Calculated properties

Compound & Space group & Case & Functional & Remark & Result \\
\hline
orthorhombic perovskite ZnGeO3 & - & - & r2SCAN & - & net moment 0.0 μB per atom \\
V2MnSi6 & C222 & - & r2SCAN & - & energy of the cheapest swap of two unlike atoms 0.20 eV \\
Ga2AsSe & P4/mmm, tetragonal & - & r2SCAN+rVV10 & - & shear modulus 51 GPa; Young's modulus 127 GPa \\
yttrium tungsten nitride YWN2 & Pnma, orthorhombic & - & r2SCAN+rVV10 & - & shear modulus 165 GPa; Young's modulus 406 GPa \\
NaCN2H & Pbcm, orthorhombic & - & HSE06 & - & calculated least direct gap 5.65 eV \\
ReGa31Sb24As8 & Cm & - & r2SCAN+rVV10 & - & volume 27 Å³ per atom \\
K2HgGeTe4 & I-42m, tetragonal & - & r2SCAN & - & shear modulus 10 GPa; Young's modulus 25 GPa \\
intermetallic Cu2Au5In & P4/mmm, tetragonal & - & r2SCAN & - & calculated band gap 0.0 eV \\
Y16C28O & P1 & no spin & r2SCAN & - & density 4.58 g/cm³; cohesive energy 6.77 eV/atom \\
Ba5Bi5O13 & C2 & (20-3) surface & r2SCAN & - & surface energy 0.4 J/m² \\
intermetallic TiNb2Mo & Immm, orthorhombic & dilute-limit Cu incorporation & r2SCAN & - & heat of solution of Cu 0.04 eV; heat of solution of Cu at saturation 0.39 eV; change of volume by one atom of Cu -3.7 Å³; excess of the heat at saturation over that from the element 0.35 eV \\
scandium indium sulfide Sc3InS6 & R3, rhombohedral & - & G0W0@r2SCAN, before the exciton & - & calculated band gap by G0W0, before the exciton 2.76 eV \\
Al2Te2Se & Cc & - & r2SCAN+rVV10 & - & density 4.31 g/cm³; energy above competing phases 19 meV/atom; cohesive energy 3.71 eV/atom \\
barium platinum oxide Ba2PtO3 & Imm2, orthorhombic & gap: HSE06, wavelength: 589, thickness: 500 & r2SCAN with independent particles and HSE06's gap, where absorption reaches 1 per μm & 0.60 eV above the gap & photon energy at which absorption reaches 1 per μm 2.51 eV \\
calcium gallium nitride Ca7Ga3N2 & Cmmm, orthorhombic & (010)-oriented surface & PBEsol & - & surface energy 0.7 J/m² \\
barium nickel oxide Ba6Ni5O15 & R32, rhombohedral & (01-12)-oriented surface & RPBE & - & adsorption energy of H by RPBE -1.90 eV \\
Rb2Zn3F8 & R-3m & - & r2SCAN+rVV10 & - & net moment 0.0 μB per atom \\
iridium boride IrB2 & Pmmn, orthorhombic & dilute-limit Hf incorporation & r2SCAN & - & heat of solution of Hf -1.28 eV; heat of solution of Hf at saturation 1.93 eV; change of volume by one atom of Hf 3.8 Å³ \\
Nd3WO6(BO3) & P63 & - & HSE06 & 4f levels left out & calculated band gap 5.0 eV \\
potassium sodium oxide KNaO & P4/nmm, tetragonal & N_O & the study of a defect in HSE06 (on r2SCAN+rVV10's structures) & - & defect's donor level by HSE06, below the conduction-band bottom 2.99 eV; defect's acceptor level by HSE06, above the valence-band top 2.90 eV; defect's deepest level by HSE06, from the nearer band edge 1.05 eV \\
mercury zinc nickel telluride Hg8Zn3NiTe12 & P1, triclinic & - & r2SCAN+rVV10 & - & energy of formation -0.2 eV per atom \\
Ti8O13 & R-3 & - & r2SCANh & - & calculated least direct gap 0.79 eV; density 4.11 g/cm³; energy above competing phases 61 meV/atom \\
dysprosium molybdenum oxide Dy5Mo2O12 & C2/m, monoclinic & - & r2SCAN & - & volume 13 Å³ per atom \\
pyrochlore Ca2Ir2O7 & - & (111)-oriented surface & RPBE & - & adsorption energy of H by RPBE -2.64 eV \\